orthorhombic (Pca2_1) Hf₀.₅Zr₀.₅O₂(001) ferroelectric capacitor with Mo(110) electrodes at zero bias, 8 cation monolayers of ordered alloy, misfit taken up by straining the bcc Mo, abrupt interfaces, no domain walls, 1/2 ML of F added at the top interface (ML = one per outermost cation), upward polarization referred to cubic fluorite / LDA on r2SCAN+rVV10 geometries (remark: the same calculation in HSE06 missed its lab check) / Φn (P pointing away from the interface) 1.36 eV / n-type SBH (polarization into the interface) 1.45 eV / Φp (P pointing away from the interface) 2.62 eV / Φp (P pointing toward the interface) 2.53 eV
short-circuited RhAl(110)/wurtzite GaN(0001)/RhAl(110) capacitor, single-domain film of 8 cation layers, abrupt interfaces, CsCl-type RhAl coherently strained to the film / RPBE on r2SCAN+rVV10 geometries (remark: the same calculation in HSE06 missed its lab check; the electrode is strained by up to 7.4%; in GaN, electron barriers came out too high and hole barriers too low) / Φn (P pointing away from the interface) 0.41 eV / n-type SBH (polarization into the interface) 1.10 eV / Φp (P pointing away from the interface) 1.59 eV / Φp (P pointing toward the interface) 0.90 eV
polar Pca2_1 ZrO₂(001) slab between the Mo faces of two MoN(0001) electrodes shorted together, 8 cation layers, mismatch taken up by straining the NiAs-type MoN, abrupt interfaces, no domain walls, P = 0 taken at cubic fluorite / RPBE on r2SCAN+rVV10 geometries (remark: the same calculation in HSE06 missed its lab check; the electrode is strained by up to 7.6%) / Φn (P pointing away from the interface) 1.02 eV / n-type SBH (polarization into the interface) 1.70 eV / Φp (P pointing away from the interface) 2.93 eV / Φp (P pointing toward the interface) 2.25 eV
short-circuited Al(111)/wurtzite Al₀.₆₇Sc₀.₃₃N(0001)/Al(111) capacitor, 8 cation planes thick, ordered alloy with zigzag chains of the rarer cation, fcc Al strained to fit the film, abrupt single-domain model, with 1/3 O added for each outermost cation at its top interface, polarized toward the top interface / r2SCAN+rVV10 (remark: the same calculation in HSE06 missed its lab check; an electrode reconstructed) / Φn (P pointing away from the interface) 0.90 eV / n-type SBH (polarization into the interface) 0.77 eV / Φp (P pointing away from the interface) 2.39 eV / Φp (P pointing toward the interface) 2.52 eV
a shorted capacitor of polar (Pca21) Hf0.5Zr0.5O2 (001) between Ir(110) electrodes, 8 cation planes thick, ordered alloy, fcc Ir strained to fit the film, abrupt single-domain model, polarization counted from cubic fluorite / RPBE on r2SCAN+rVV10 geometries (remark: the same calculation in HSE06 missed its lab check) / Φn (P pointing away from the interface) 2.03 eV / n-type SBH (polarization into the interface) 2.12 eV / Φp (P pointing away from the interface) 2.13 eV / Φp (P pointing toward the interface) 2.03 eV
a shorted capacitor of tetragonal (P4mm) PbTiO3 (001) between Pt(001) electrodes, 17 cation planes thick, ending in TiO2, fcc Pt strained to fit the film, abrupt single-domain model, with Hf in place of all the outermost cations at its top interface, polarized away from the top interface / PBEsol on r2SCAN+rVV10 geometries (remark: the same calculation in HSE06 missed its lab check) / Φn (P pointing away from the interface) 0.43 eV / n-type SBH (polarization into the interface) 0.34 eV / Φp (P pointing away from the interface) 1.27 eV / Φp (P pointing toward the interface) 1.36 eV
ferroelectric t-BaTiO₃(001) (space group P4mm) between O-terminated RuO₂(110) electrodes in short circuit, 11 cation planes thick, ending in TiO2, rutile RuO2 strained to fit the film, abrupt single-domain model / TASK on r2SCAN+rVV10 geometries (remark: the same calculation in HSE06 missed its lab check; sensitive to spin) / Φn (P pointing away from the interface) 1.27 eV / n-type SBH (polarization into the interface) 1.26 eV / Φp (P pointing away from the interface) 1.31 eV / Φp (P pointing toward the interface) 1.32 eV
a shorted capacitor of wurtzite Al0.67Sc0.33N (0001) between Ru(0001) electrodes, 6 cation planes thick, ordered alloy with zigzag chains of the rarer cation, hcp Ru strained to fit the film, abrupt single-domain model / RPBE on r2SCAN+rVV10 geometries (remark: the same calculation in HSE06 missed its lab check; the film is so thin that its interfaces distort its middle) / Φn (P pointing away from the interface) 1.10 eV / n-type SBH (polarization into the interface) 1.58 eV / Φp (P pointing away from the interface) 1.80 eV / Φp (P pointing toward the interface) 1.31 eV
shorted MIM capacitor with a monoclinic (P21/c) Hf₀.₅Zr₀.₅O₂(001) dielectric and W(110) electrodes, 8 cation planes thick, ordered alloy, clamped to the polar phase's lattice, twofold axis a along the polar phase's long axis, bcc W strained to fit the film, abrupt single-domain model / TASK on r2SCAN+rVV10 geometries (remark: the same calculation in HSE06 missed its lab check) / Schottky barrier for electrons, averaged over the two electrodes 1.44 eV / mean Schottky barrier for holes at the two interfaces 3.67 eV
a shorted capacitor of polar (Pca21) Hf0.5Zr0.5O2 (111) between Ru(0001) electrodes, 6 cation planes thick, ordered alloy, hcp Ru strained to fit the film, abrupt single-domain model, polarization counted from cubic fluorite, with La in place of all the outermost cations and 1/2 O removed for each outermost cation at its top interface, polarized toward the top interface / PBEsol with a finer k-mesh on r2SCAN+rVV10 geometries (remark: the same calculation in HSE06 missed its lab check) / Φn (P pointing away from the interface) 1.50 eV / n-type SBH (polarization into the interface) 1.94 eV / Φp (P pointing away from the interface) 2.44 eV / Φp (P pointing toward the interface) 2.01 eV
tetragonal-phase (P4mm) BaTiO₃(001) with RuO₂-terminated SrRuO₃(001) top and bottom contacts shorted together, monodomain ferroelectric of 17 cation planes with BaO terminations, cubic-perovskite-type SrRuO₃ epitaxially strained to it, atomically sharp interfaces / HSE06 band edges on the r2SCAN+rVV10 line-up (remark: this method missed its lab check; sensitive to spin) / Φn (P pointing away from the interface) 1.47 eV / n-type SBH (polarization into the interface) 0.71 eV / Φp (P pointing away from the interface) 1.84 eV / Φp (P pointing toward the interface) 2.61 eV
wurtzite-phase Al₀.₆₇Sc₀.₃₃N (0001) layer between two grounded Ti-terminated TiN (111) contacts, 8 cation planes thick, ordered alloy with zigzag chains of the rarer cation, rock-salt TiN strained to fit the film, abrupt single-domain model, with 2/3 N added for each outermost cation at its top interface, polarized toward the top interface / TASK on r2SCAN+rVV10 geometries (remark: the same calculation in HSE06 missed its lab check; the electrode is strained by up to 5.6%) / Φn (P pointing away from the interface) 0.86 eV / n-type SBH (polarization into the interface) 2.14 eV / Φp (P pointing away from the interface) 3.12 eV / Φp (P pointing toward the interface) 1.84 eV
short-circuited Pt(111)/wurtzite Al₀.₆₇Sc₀.₃₃N(0001)/Pt(111) capacitor, 8 cation planes thick, ordered alloy with zigzag chains of the rarer cation, fcc Pt strained to fit the film, abrupt single-domain model, with Al in place of all the outermost cations at its top interface, polarized toward the top interface / spin-polarized r2SCAN+rVV10 on geometries relaxed without spin (remark: the same calculation in HSE06 missed its lab check) / Φn (P pointing away from the interface) 1.74 eV / n-type SBH (polarization into the interface) 1.92 eV / Φp (P pointing away from the interface) 1.50 eV / Φp (P pointing toward the interface) 1.32 eV
short-circuited Al(001)/wurtzite AlN(0001)/Al(001) capacitor, 8 cation planes in the film, lattice mismatch taken up by straining the fcc aluminum, sharp-interface monodomain model / HSE06 band edges on the r2SCAN+rVV10 line-up (remark: this method missed its lab check; an electrode reconstructed) / Φn (P pointing away from the interface) 2.36 eV / n-type SBH (polarization into the interface) 2.40 eV / Φp (P pointing away from the interface) 3.31 eV / Φp (P pointing toward the interface) 3.27 eV
wurtzite Al₀.₇₅Sc₀.₂₅N(0001) capacitor with Ti-terminated TiB₂(0001) electrodes under short-circuit boundary conditions, 8 cation layers thick, ordered alloy with zigzag minority-cation chains, AlB₂-type TiB₂ strained to match the film, abrupt interfaces, single domain / TASK on r2SCAN+rVV10 geometries (remark: the same calculation in HSE06 missed its lab check; the electrode is strained by up to 6.8%) / Φn (P pointing away from the interface) 1.42 eV / n-type SBH (polarization into the interface) 1.97 eV / Φp (P pointing away from the interface) 3.43 eV / Φp (P pointing toward the interface) 2.88 eV
a shorted capacitor of polar (Pca21) Hf0.5Zr0.5O2 (001) between Ta-ended TaC(111) electrodes, 8 cation planes thick, ordered alloy, rock-salt TaC strained to fit the film, abrupt single-domain model, polarization counted from cubic fluorite / r2SCAN+rVV10 (remark: the same calculation in HSE06 missed its lab check) / Φn (P pointing away from the interface) 1.09 eV / n-type SBH (polarization into the interface) 1.67 eV / Φp (P pointing away from the interface) 3.54 eV / Φp (P pointing toward the interface) 2.96 eV
NiSi₂(001)/Pca2_1-HfO₂(001)/NiSi₂(001) junction in short circuit with Ni termination of both electrodes, 8 cation planes in the film, lattice mismatch taken up by straining the CaF2-type NiSi₂, sharp-interface monodomain model, polarization relative to the cubic fluorite parent / PBEsol on r2SCAN+rVV10 geometries (remark: the same calculation in HSE06 missed its lab check; the electrode is strained by up to 6.7%) / Φn (P pointing away from the interface) 2.52 eV / n-type SBH (polarization into the interface) 2.64 eV / Φp (P pointing away from the interface) 1.88 eV / Φp (P pointing toward the interface) 1.76 eV
orthorhombic (Pca2_1) HfO₂(001) ferroelectric capacitor with Al(111) electrodes at zero bias, 8-cation-layer monodomain film, abrupt interfaces, face-centered cubic aluminum strained to match, cubic fluorite as the polarization reference / TASK on r2SCAN+rVV10 geometries (remark: the same calculation in HSE06 missed its lab check; the electrode is strained by up to 7.3%) / Φn (P pointing away from the interface) 2.18 eV / n-type SBH (polarization into the interface) 2.32 eV / Φp (P pointing away from the interface) 3.64 eV / Φp (P pointing toward the interface) 3.51 eV
shorted KNbO₃-based FeCAP (P4mm phase, (001) orientation) with Ir(001) electrodes, 17 cation planes thick, ending in NbO2, fcc Ir strained to fit the film, abrupt single-domain model / LDA on r2SCAN+rVV10 geometries (remark: the same calculation in HSE06 missed its lab check; sensitive to the k-mesh; carriers spilled into the film in r2SCAN+rVV10, so barriers and fields reflect a pinned band edge, not the interface) / Φn (P pointing away from the interface) 0.11 eV / n-type SBH (polarization into the interface) -0.53 eV / Φp (P pointing away from the interface) 1.40 eV / Φp (P pointing toward the interface) 2.05 eV
a shorted capacitor of polar (Pca21) ZrO2 (001) between W(110) electrodes, 6 cation planes thick, bcc W strained to fit the film, abrupt single-domain model, polarization counted from cubic fluorite / r2SCAN+rVV10 (remark: the same calculation in HSE06 missed its lab check; the film is so thin that its interfaces distort its middle) / Φn (P pointing away from the interface) 1.58 eV / n-type SBH (polarization into the interface) 1.74 eV / Φp (P pointing away from the interface) 2.87 eV / Φp (P pointing toward the interface) 2.72 eV
a shorted capacitor of polar (Pca21) Hf0.5Zr0.5O2 (001) between Rh(111) electrodes, 8 cation planes thick, ordered alloy, fcc Rh strained to fit the film, abrupt single-domain model, polarization counted from cubic fluorite / HSE06 band edges on the r2SCAN+rVV10 line-up (remark: this method missed its lab check; the electrode is strained by up to 5.4%) / Φn (P pointing away from the interface) 2.76 eV / n-type SBH (polarization into the interface) 3.01 eV / Φp (P pointing away from the interface) 3.02 eV / Φp (P pointing toward the interface) 2.76 eV
a shorted capacitor of tetragonal (P42/nmc) HfO2 (100) between Mo(110) electrodes, 8 cation planes thick, clamped to the polar phase's lattice, pseudocubic indices, fourfold axis in the plane along the polar phase's long axis, bcc Mo strained to fit the film, abrupt single-domain model / HSE06 band edges on the r2SCAN+rVV10 line-up (remark: this method missed its lab check) / Schottky barrier for electrons, averaged over the two electrodes 1.84 eV / mean Schottky barrier for holes at the two interfaces 4.30 eV
short-circuited Mo(110)/wurtzite Al₀.₆₇Sc₀.₃₃N(0001)/Mo(110) capacitor, 8 cation planes thick, ordered alloy with zigzag chains of the rarer cation, bcc Mo strained to fit the film, abrupt single-domain model, with 1 N added for each outermost cation at its top interface, polarized away from the top interface / LDA on r2SCAN+rVV10 geometries (remark: the same calculation in HSE06 missed its lab check; an electrode reconstructed) / Φn (P pointing away from the interface) 1.76 eV / n-type SBH (polarization into the interface) 1.00 eV / Φp (P pointing away from the interface) 0.86 eV / Φp (P pointing toward the interface) 1.62 eV
short-circuited W(110)/wurtzite Al₀.₆₇Sc₀.₃₃N(0001)/W(110) capacitor, thickness 6 cation layers, zigzag-chain ordering of the minority cation, bcc-W strained to the film's in-plane lattice, single domain, abrupt interfaces / HSE06 band edges on the r2SCAN+rVV10 line-up (remark: this method missed its lab check; the film is so thin that its interfaces distort its middle) / Φn (P pointing away from the interface) 1.23 eV / n-type SBH (polarization into the interface) 1.84 eV / Φp (P pointing away from the interface) 3.00 eV / Φp (P pointing toward the interface) 2.38 eV
a shorted capacitor of tetragonal (P4mm) KNbO3 (001) between SrO-ended SrIrO3(001) electrodes, 17 cation planes thick, ending in NbO2, cubic perovskite SrIrO3 strained to fit the film, abrupt single-domain model / RPBE on r2SCAN+rVV10 geometries (remark: the same calculation in HSE06 missed its lab check; sensitive to the k-mesh; carriers spilled into the film in r2SCAN+rVV10, so barriers and fields reflect a pinned band edge, not the interface) / Φn (P pointing away from the interface) -0.01 eV / n-type SBH (polarization into the interface) -0.49 eV / Φp (P pointing away from the interface) 1.64 eV / Φp (P pointing toward the interface) 2.13 eV
short-circuited Au(111)/wurtzite ZnO(0001)/Au(111) capacitor, 8 cation planes in the film, lattice mismatch taken up by straining the fcc gold, sharp-interface monodomain model / LDA on r2SCAN+rVV10 geometries (remark: the same calculation in HSE06 missed its lab check; an electrode reconstructed; carriers spilled into the film in r2SCAN+rVV10, so barriers and fields reflect a pinned band edge, not the interface) / Φn (P pointing away from the interface) 0.21 eV / n-type SBH (polarization into the interface) -0.25 eV / Φp (P pointing away from the interface) 0.55 eV / Φp (P pointing toward the interface) 1.01 eV
a shorted capacitor of tetragonal (P4mm) BaTiO3 (001) between Pt(001) electrodes, 17 cation planes thick, ending in TiO2, fcc Pt strained to fit the film, abrupt single-domain model / RPBE on r2SCAN+rVV10 geometries (remark: the same calculation in HSE06 missed its lab check; carriers spilled into the film in r2SCAN+rVV10, so barriers and fields reflect a pinned band edge, not the interface) / Φn (P pointing away from the interface) 0.25 eV / n-type SBH (polarization into the interface) -0.28 eV / Φp (P pointing away from the interface) 1.64 eV / Φp (P pointing toward the interface) 2.18 eV
a shorted capacitor of tetragonal (P4mm) PbTiO3 (001) between RuO2-ended SrRuO3(001) electrodes, 25 cation planes thick, ending in PbO, cubic perovskite SrRuO3 strained to fit the film, abrupt single-domain model / TASK on r2SCAN+rVV10 geometries (remark: the same calculation in HSE06 missed its lab check; carriers spilled into the film in r2SCAN+rVV10, so barriers and fields reflect a pinned band edge, not the interface) / Φn (P pointing away from the interface) 1.65 eV / n-type SBH (polarization into the interface) 0.05 eV / Φp (P pointing away from the interface) 0.86 eV / Φp (P pointing toward the interface) 2.46 eV
wurtzite AlN(0001) capacitor with Mo-terminated MoN(0001) electrodes under short-circuit boundary conditions, single-domain film of 8 cation layers, abrupt interfaces, NiAs-type MoN coherently strained to the film / PBEsol on r2SCAN+rVV10 geometries (remark: the same calculation in HSE06 missed its lab check) / Φn (P pointing away from the interface) 2.00 eV / n-type SBH (polarization into the interface) 2.63 eV / Φp (P pointing away from the interface) 2.23 eV / Φp (P pointing toward the interface) 1.61 eV
slab of Pca2_1 Hf₀.₅Zr₀.₅O₂(111) in contact on both sides with the (111) surface of short-circuited silver electrodes, thickness = 6 cation planes, ordered alloy configuration, misfit strain applied to the fcc Ag electrodes, abrupt interfaces and a single domain assumed, polarization w.r.t. nonpolar cubic fluorite / HSE06 band edges on the r2SCAN+rVV10 line-up (remark: this method missed its lab check; the electrode is strained by up to 6.6%; an electrode reconstructed) / Φn (P pointing away from the interface) 2.07 eV / n-type SBH (polarization into the interface) 1.39 eV / Φp (P pointing away from the interface) 3.67 eV / Φp (P pointing toward the interface) 4.35 eV
wurtzite GaN(0001) capacitor with Hf(0001) electrodes under short-circuit boundary conditions, 8 cation planes thick, hcp Hf strained to fit the film, single domain / HSE06 band edges on the r2SCAN+rVV10 line-up (remark: this method missed its lab check; an interface reacted; in GaN, electron barriers came out too high and hole barriers too low) / Φn (P pointing away from the interface) 0.85 eV / n-type SBH (polarization into the interface) 2.12 eV / Φp (P pointing away from the interface) 2.38 eV / Φp (P pointing toward the interface) 1.11 eV
polar Pca2_1 HfO₂(111) slab between the N faces of two WN(0001) electrodes shorted together, 6 cation layers, mismatch taken up by straining the NiAs-type WN, abrupt interfaces, no domain walls, P = 0 taken at cubic fluorite / LDA on r2SCAN+rVV10 geometries (remark: the same calculation in HSE06 missed its lab check; the electrode is strained by up to 5.0%; an electrode reconstructed) / Φn (P pointing away from the interface) 1.68 eV / n-type SBH (polarization into the interface) 2.50 eV / Φp (P pointing away from the interface) 2.60 eV / Φp (P pointing toward the interface) 1.78 eV